Calculations on FeO (I-4m2) (double counting: following, bands: pbesol, kelvin: 600) with PBEsol+DMFT at 600 K yield a share of one kind of magnetic ion in the states at the poorer edge of the gap by DMFT of 0.00 %.